Simulation summary

* 4H-SiC (P63mc), B on C's site next to O on C's site, 4H polytype, charge 0, spin 1/2, on the hexagonal site of C and the quasi-cubic site of C, about Cs symmetry, nucleus: Si with 3 C at 1.86 to 1.87 Å, with the most spin: r2SCAN on HSE06 geometries net spin within the atom's Voronoi cell 0.463 electrons